First-principles data

- HgZn2S3 (Fdd2): r²SCAN max. polar LO freq. 338 1/cm
- AgVP2O7 (P21/c): r2SCAN+U and HSE06 max. polar LO freq. 1253 1/cm
- W2NdRbO8 (#15): r²SCAN max. polar LO freq. 942 1/cm
- Bi2Sr3BaO (#107): r2SCAN and r2SCAN+rVV10 max. polar LO freq. 301 1/cm
- GaSbS3 (#62): r2SCAN and r2SCAN+rVV10 max. polar LO freq. 411 1/cm
- MgCaSe2 (#166): r²SCAN max. polar LO freq. 303 1/cm
- Sr2CuO5C (#87): r2SCAN and HSE06 max. polar LO freq. 1580 1/cm
- Ba2PCl (#166): r2SCAN and r2SCAN+rVV10 max. polar LO freq. 263 1/cm
- quartz-type BPO4: r²SCAN max. polar LO freq. 1305 1/cm
- Au2O(SeO3)2 (Pba2): r2SCAN and r2SCAN+rVV10 max. polar LO freq. 811 1/cm
- AgInW2O8 (P2/c): r²SCAN max. polar LO freq. 947 1/cm
- Li7SbO6 (#146): r²SCAN max. polar LO freq. 784 1/cm
- NbLaSr2O6 (#14): r²SCAN max. polar LO freq. 672 1/cm
- W2Ti3O12 (#60): r²SCAN max. polar LO freq. 1041 1/cm
- Ba2GeO4 (#14): r²SCAN max. polar LO freq. 798 1/cm
- AgHoTe2 (#113): r2SCAN and r2SCAN+rVV10 max. polar LO freq. 169 1/cm
- MnBa2B6O12 (#148): r2SCAN+U and HSE06 max. polar LO freq. 1531 1/cm
- ordered Ga0.25Al1.75O3 (#148): r²SCAN max. polar LO freq. 883 1/cm
- BaLaCuS3 (Pnma): r²SCAN max. polar LO freq. 294 1/cm
- Ge2SiS4 (#14): r2SCAN and r2SCAN+rVV10 max. polar LO freq. 578 1/cm
- RhAuF6 (#148): r2SCAN and HSE06 max. polar LO freq. 554 1/cm
- ordered HfSe1.5S0.5 (#164): r2SCAN and r2SCAN+rVV10 max. polar LO freq. 297 1/cm
- Ba2SnSe3F2 (Pnma): r2SCAN and r2SCAN+rVV10 max. polar LO freq. 319 1/cm
- antifluorite PtK2Cl6: r2SCAN and r2SCAN+rVV10 (remark: has imaginary modes) max. polar LO freq. 349 1/cm